{"compound": "GaAs (gallium arsenide)", "system": "hydrogen-nitrogen pair (H_i–N_As), net spin 1 μB at charge 0 and 0 μB at charge -1, in a metastable form at charge 0", "method": "HSE06", "remark": "one vibration describes it poorly; from an extrapolated curve; such values missed their lab check", "Huang–Rhys factor in charge state 0, starting from the geometry of charge state -1": 54}
{"compound": "normal near-interface Si-Si bond with O introduced at the site in model 2 of the SiO2/Si(001) stack", "system": "1.9 Å into the Si from interface 1", "method": "HSE06", "remark": "one site in one model", "spin-only total magnetic moment of the supercell, charge state 0 [Bohr magnetons]": 0.00, "shortest bond length of the O atom, to Si, charge state 0 [Å]": 1.620, "IAO partial charge on O (charge state 0) [e]": -0.91}
{"compound": "tetragonal rutile tin dioxide", "system": "vacancy-zinc pair (V_O–Zn_Sn), in its lowest form at each charge", "method": "HSE06", "remark": "the supercell may bias an open shell's anisotropy; not checked against measurements", "hydrostatic strain-induced shift in formation energy for charge state q = +1 at ΔV/V = -1.5%, with EF at the valence band maximum [meV]": 32, "hydrostatic strain-induced shift in formation energy for charge state q = +1 at ΔV/V = +1.5%, with EF at the valence band maximum [meV]": -51, "ΔE_form (+2% biaxial strain, (001) plane, q = +1, EF at VBM) [meV]": -131, "E_form(ε = -1%) − E_form(ε = 0), uniaxial σ ∥ [100], q = +1, EF = EV, lowest-energy orientation [meV]": -1, "E_form(ε = +1%) − E_form(ε = 0), uniaxial σ ∥ [100], q = +1, EF = EV, lowest-energy orientation [meV]": -17}
{"compound": "α-aluminum oxide", "system": "hafnium-fluorine pair (Hf_Al–F_O), charge +1, spin 1/2, about C1 symmetry, nucleus: O with 4 Al at 1.88 to 2.04 Å, 3.03 Å from the atom with the most spin", "method": "PBEsol on HSE06 geometries", "¹⁷O hyperfine coupling (Axx + Ayy + Azz)/3 [MHz]": -39.1, "anisotropic part b of the ¹⁷O hyperfine interaction (A∥ = a_iso + 2b) [MHz]": -2.92, "¹⁷O NQCC [MHz]": 2.26, "net spin within the atom's Voronoi cell [electrons]": 0.029}
{"compound": "YF3(010)", "system": "reaction Y* + 3 F* + 2 PMe3(g) → Y vacancy + YF3(PMe3)2(g) at a top Y atom (originally bonded to 8 F), 1.66 nm² cell", "method": "ωB97M-V//r2SCAN+rVV10", "remark": "not checked against measurements", "overall reaction energy, normalized per atom removed [eV]": 4.65}
{"compound": "interstitial Ti in amorphous HfSiO4", "system": "charge +1, Fermi level at mid-gap, mean over cells' lowest sites", "method": "PBEsol on r2SCAN geometries", "remark": "not checked against measurements; a learned potential made the glass; charge or spin leaves the guest in some cells", "solution energy relative to bulk Ti [eV]": 0.16, "solution energy relative to a free Ti atom [eV]": -5.67}
{"compound": "a-GaZnO (Ga:Zn = 2:1)", "system": "Ga atom (bonded to 4 O; 3.12 Å from the defect) at an O vacancy with one H 2.3 Å away (charge -1; as H on metal; the missing O was bonded to 2 Ga and 1 Zn; the metals nearest to the vacant site are Zn at 1.2 Å, Ga at 1.7 Å, Ga at 2.5 Å, Ga at 3.0 Å and Ga at 3.1 Å)", "method": "r²SCAN", "remark": "such values missed their lab check; a learned potential made the glass; metals trap two of the electrons", "⁷¹Ga quadrupole coupling constant (C_Q) [MHz]": 16.4, "EFG asymmetry parameter η": 0.81}
{"compound": "InGaZnO4 in a low-density amorphous state at 4.75 g/cm³", "system": "In atom (bonded to 5 O; 3.71 Å from the defect) at two interstitial H from a split H2 (charge 0; as one H on metal and a hydroxyl; the metals nearest to either H are Zn at 1.6 Å, Ga at 2.5 Å, Zn at 2.5 Å, Ga at 3.2 Å and In at 3.7 Å)", "method": "HSE06 on r2SCAN geometries", "remark": "such values missed their lab check, which had only other elements; a learned potential made the glass", "¹¹⁵In quadrupolar coupling constant C_Q [MHz]": 221}
{"compound": "Si dangling bond (backed by three O) with added O near the interface of SiO2 on Si0.75Ge0.25(110) strained to Si", "system": "4.3 Å into the amorphous SiO2 from interface 2", "method": "HSE06", "remark": "one site in one model; shallow levels aren't counted; a lower structure may be missing", "thermodynamically stable charge state for all Fermi levels in the Si0.75Ge0.25 gap [e]": -1}
{"compound": "bare InP(110) following iodine adsorption, 5.4 × 10¹⁴ cm⁻² I added", "system": "removal of one surface atom as InI3(g), 1.47 nm² cell", "method": "RPBE//r2SCAN+rVV10", "remark": "not checked against measurements; a rebuilt layer, which a real surface needn't reach; an upper bound", "removal energy at the easiest site found, with any ligands taken from the surface [eV]": 1.72}
{"compound": "thermally activated (plasma-free) ALD of CoSi2 on CoSi2(111) with Si termination, half-cycles in the order Co2(CO)8, SiH4", "system": "doses: 10 Pa for 2 s then 100 Pa for 10 s, with 5 s purges", "method": "a mean-field microkinetic model on rev-vdW-DF2 (worse than guessing on published processes)", "remark": "this model missed its lab check; growth from the precursor alone may be false; the model has no sink for the precursor's carbon, so any that stays limits growth; self-limited growth, with solid SiC favoured", "net growth per cycle (GPC) of Co at 300 °C [atoms/nm²]": 4.2, "net growth per cycle (GPC) of Si at 300 °C [atoms/nm²]": 8.2}
{"compound": "gas-phase dissociative electron attachment e⁻ + SiCl2(NMe2)2 → SiCl2(NMe2)⁻ + NMe2", "method": "CCSD(T)//ωB97X-D3(BJ)", "remark": "not checked against measurements", "0 K thermochemical limit for the reaction [eV]": 1.98}
{"compound": "homogeneous gas-phase protolytic reaction between NiCl2 and H2O2 producing Ni(OOH)Cl and HCl", "method": "ωB97X-D3(BJ)", "r(Ni–O) for the bond formed in the first product [Å]": 1.79, "MBO of the newly formed Ni–O bond in product 1": 1.18, "Hirshfeld charge of Ni in the first product [e]": 0.40, "length of the newly formed H–Cl bond in the second product [Å]": 1.28, "Mayer bond index for the H-Cl bond formed in the second product": 0.99}
{"compound": "NO on CH2CHCHCH2/Ru(0001) at a precoverage of 2.0 CH2CHCHCH2/nm²", "system": "1.02 nm² cell", "method": "optB88-vdW//rev-vdW-DF2", "remark": "the same calculation in rev-vdW-DF2 missed its lab check on clean surfaces", "ΔE_ads (negative for stable adsorption) [eV]": -2.95, "weakening of adsorption relative to the clean surface (positive if weaker) [eV]": -0.15}
{"compound": "Rh(EtCp)(chd) adsorbed on Rh(111) precovered with 7.6 CO per nm²", "system": "1.57 nm² cell, chd: 1,3-cyclohexadiene", "method": "rev-vdW-DF2", "closest C(ads)–Rh(surf) contact [Å]": 2.27, "max. C-C bond length (adsorbate) [Å]": 1.54, "largest Rh-C bond length inside the adsorbate [Å]": 2.38}
{"compound": "diamond(111) covered with H", "system": "neutral S atom on C's site, 0.88 nm² cell", "method": "rev-vdW-DF2//r2SCAN+rVV10", "remark": "r2SCAN+rVV10 missed its lab check; a carrier lies partly on the slab's underside; includes a rearrangement of the surface; its electronic state is in doubt", "segregation energy from the eighth atomic layer to the second atomic layer (negative if favourable) [eV]": -4.41}
{"compound": "4H-SiC(000-1) slab whose top C atoms each carry one H, after adsorbing 12.2 H per nm²", "system": "0.98 nm² cell", "method": "r2SCAN+rVV10", "remark": "a rebuilt layer, which a real surface needn't reach; from a provisional projection; on the hexagonally stacked one of this polytype's two terraces", "ICOHP_avg,before of retained C–Si back bonds for surface C that ends up bonded to 1 added H [eV]": -7.24, "average C-Si back-bond ICOHP after surface modification (unbroken bonds, surface C with 1 added H) [eV]": -7.34}
{"compound": "HfZrO4", "space_group": "Pc", "system": "C on O's site next to interstitial H, on the O site with 2 Hf + 2 Zr neighbours at a mean 2.19 Å, net spin 1 μB at charge 0 and 0 μB at charge -1, in a metastable form at charge 0", "method": "DD-r2SCAN", "remark": "one charge is never the lowest (negative U); such values missed their lab check", "E(q = 0, Req of q = -1) − E(q = 0, Req of q = 0) [eV]": 1.05, "Huang–Rhys factor in charge state 0, starting from the geometry of charge state -1": 29, "effective phonon energy ħΩ in charge state 0, along the 0/-1 configuration coordinate [meV]": 30, "E(q = -1, Req of q = 0) − E(q = -1, Req of q = -1) [eV]": 1.11, "Huang–Rhys factor in charge state -1, starting from the geometry of charge state 0": 30, "effective phonon energy ħΩ in charge state -1, along the 0/-1 configuration coordinate [meV]": 31}
{"compound": "B1 lead(II) sulfide", "system": "cobalt substitutional on lead (Co_Pb)", "method": "HSE06", "closest cobalt–sulfur distance, charge state 0 [Å]": 2.40, "Δr(Co) from the lattice site, q = 0 [Å]": 0.60}
{"compound": "anatase TiO2 supercell of 16 formula units with 1 Sc and 1 Sb substituting for Ti", "system": "lowest arrangement found, stress-free, space group Pm, the ideal anatase cell's axes a ≤ b", "method": "PBEsol on r2SCAN+rVV10 geometries", "remark": "this method missed its lab check", "ε∞,aa": 6.42, "relative permittivity at optical frequencies for E ∥ b": 6.36, "optical dielectric constant along the c axis": 5.93}
{"compound": "W", "space_group": "Pm-3n", "system": "dissolved Ni", "method": "RPBE on r2SCAN geometries", "remark": "the same calculation in r2SCAN missed its lab check", "equilibrium interstitial diffusion activation energy Q, measured from its lowest-energy site [eV]": 4.66}
{"compound": "a-GaZnO (Ga:Zn = 1:1)", "system": "O atom (bonded to 1 Ga and 2 Zn; 3.42 Å from the defect) at an O vacancy with one H 3.9 Å away (charge -1; as H on metal; the missing O was bonded to 3 Ga; the metals nearest to the vacant site are Ga at 1.3 Å, Ga at 1.5 Å, Zn at 1.8 Å, Zn at 3.2 Å and Zn at 3.3 Å)", "method": "HSE06 on r2SCAN geometries", "remark": "such values missed their lab check; a learned potential made the glass; metals trap two of the electrons", "¹⁷O C_Q [MHz]": 4.01}
{"compound": "a-InGaO (In:Ga = 1:2)", "system": "O atom (bonded to 3 In; 3.24 Å from the defect) at an O vacancy (charge +2; the missing O was bonded to 1 In and 2 Ga; nearest metals Ga at 2.4 Å, In at 2.5 Å, Ga at 2.5 Å, In at 3.1 Å and Ga at 3.6 Å)", "method": "r²SCAN", "remark": "such values missed their lab check; a learned potential made the glass; includes a lasting rearrangement of the glass", "¹⁷O C_Q [MHz]": 3.29, "EFG asymmetry parameter η": 0.88}
{"compound": "a-InZnO (In:Zn = 1:1)", "system": "O atom (bonded to 3 In and 1 Zn at 1.99 to 2.38 Å), defect-free, quenched sample 7", "method": "HSE06 on r2SCAN geometries", "remark": "such values missed their lab check; a learned potential made the glass; the sign means little, as η is near 1", "¹⁷O C_Q [MHz]": -2.15}
{"compound": "monoclinic hafnia", "space_group": "P2_1/c", "system": "nitrogen-nitrogen pair (N_O–N_O), on the O site with 4 Hf neighbours at a mean 2.20 Å and the O site with 4 Hf neighbours at a mean 2.20 Å, net spin 0 μB at charge 0 and 1 μB at charge -1, in a metastable form at charge 0", "method": "HISS", "remark": "one charge is never the lowest (negative U); a lower electronic state was found; the carrier changes its orbital on the way; such barriers missed their lab check, and real ones can be far lower", "Eb (Marcus), electron capture, q = 0 [eV]": 0.00}
{"compound": "Al2O3 on As-terminated In0.5Ga0.5As(001)", "system": "O atom (bonded to 3 Al at 1.72 to 1.93 Å; 4.1 Å from the defect's centre; 3.3 Å into the amorphous Al2O3 from the interface) at an O vacancy (charge 0; 2.8 Å into the amorphous Al2O3 from the interface) in a stack", "method": "PBEsol ΔSCF on HSE06 geometries", "remark": "atoms' shifts narrowly missed their lab check; one small model of the interface; the alloy is an ordered stand-in", "ΔBE(O 1s) vs. the interior mean of defect-free amorphous Al2O3 [eV]": -0.34, "O 1s initial-state shift with respect to the average binding energy in the interior of the amorphous Al2O3 without the defect [eV]": -0.31, "core-hole screening part of the oxygen 1s XPS peak shift from the mean position inside the defect-free amorphous Al2O3 layer [eV]": -0.03}
{"compound": "Zr in place of one Si atom in the top plane of the Ni/Si-terminated NiSi(010) surface", "system": "axes b < a < c", "method": "rev-vdW-DF2", "Zr height above the topmost atoms of the clean surface [Å]": 0.36, "shift of Zr from its lattice site [Å]": 0.59, "d_min(Zr–Ni) [Å]": 2.50, "d_min(Zr–Si) [Å]": 2.90, "net charge on zirconium (Bader partitioning) [e]": 1.35, "largest shift in a host atom's position [Å]": 0.19}
{"compound": "amorphous In-Ga-Zn oxide (In:Ga:Zn = 4:1:1)", "system": "Ga atom (bonded to 4 O at 1.82 to 1.87 Å) (the highest in coupling of 3 such), defect-free, quenched sample 5", "method": "HSE06 on r2SCAN geometries", "remark": "such values missed their lab check; a learned potential made the glass; the sign means little, as η is near 1", "⁷¹Ga quadrupole coupling constant (C_Q) [MHz]": 11.5}
{"compound": "a C dangling bond (backed by three Si, a C adatom over a second-layer C) with added F near the interface of nitrided SiO2 on the polar faces of 4H-SiC", "system": "0.4 Å into the amorphous SiO2 from interface 1, the Si face, (0001), of 4H-SiC against nitrided SiO2", "method": "TASK", "remark": "one site in one model; one charge is only metastable; a lower structure may be missing; the same calculation in HSE06 missed its lab check", "ε(+2/0) − E_VBM, 4H-SiC [eV]": -0.70, "ε(+1/0) − E_VBM, 4H-SiC [eV]": -2.30}
{"compound": "amorphous indium zinc oxide (2:1 In:Zn) with one O replaced by F", "system": "charge +1, as a fluoride ion, with F bonded to Zn at 2.10 Å, In at 2.14 Å, In at 2.18 Å", "method": "r²SCAN", "remark": "a learned potential made the glass", "highest harmonic vibrational frequency of the defect atoms (host fixed) [cm⁻¹]": 416, "Bader partial charge on that fluorine [e]": -0.80}
{"compound": "hydrogenated amorphous silicon carbonitride (SiCN:H) with 21% H (modelled as Si46N32C26H28)", "system": "reaction Si-C + H2 → Si-H + H-C of one molecule with one Si-C bond, at one 1.9 Å bond picked as typical, with the attacked Si bonded to 3 N and 1 C, and the leaving C to 1 H and 3 Si at angles of 87°, 123° and 136° to the bond", "method": "r2SCAN+rVV10", "remark": "the glass is a bond-switching model; other bonds change too; this glass's gap and easiest reactions may be those of defects", "zero-point correction to ETS, with the free gas and the empty glass as reference [eV]": 0.13}
{"compound": "bare (111)-oriented copper surface", "system": "C atom (in C6H14N; bonded to 3 H and C; one of 4 alike) of the adsorbed product of the step SiH3(NiPr2) → SiH3* + NiPr2*, coverage 1.14 per nm²", "method": "r2SCAN on r2SCAN+rVV10 geometries", "remark": "the product may have lower forms", "Q_Bader of C (ground state) [e]": 0.00, "C Bader charge (core-hole state, incl. hole charge) [e]": -1.09, "adsorbate's uptake of Bader electrons in response to core ionisation (overstates the charge transfer)": 0.51, "peak-to-peak variation of the initial-state carbon 1s shift among like atoms [eV]": 0.09}